When a free-standing brookite TiO₂(100) slab with 6 cation layers (top and bottom surfaces each with 1 HCl added per 28 Å², Miller indices of the 9.2 × 5.4 × 5.1 Å cell) is calculated with r2SCAN+rVV10 (remark: not checked against measurements), the mean nearest-neighbor cation–anion distance in cation layer 1 from the surface (two-face average) is 1.936 Å, the mean nearest-neighbor cation–anion distance in cation layer 2 from the surface (two-face average) is 1.940 Å and the mean nearest-neighbor cation–anion distance in cation layer 3 from the surface (two-face average) is 1.944 Å.

When an O atom (bonded to 1 In, 1 Ga and 1 Zn; 3.44 Å from the defect) at an O vacancy holding one H (charge -1; as H on metal; the missing O was bonded to 2 In and 2 Zn; nearest metals In at 1.3 Å, In at 1.7 Å, In at 2.8 Å, Zn at 3.8 Å and Ga at 3.8 Å) in amorphous In-Ga-Zn oxide (In:Ga:Zn = 3:1:2) is calculated with LAK on r2SCAN geometries (remark: such values missed their lab check; a learned potential made the glass; metals trap two of the electrons, and in HSE06 such forms are almost never as stable as charge +1), the C_Q (e²qQ/h) of ¹⁷O is 5.53 MHz.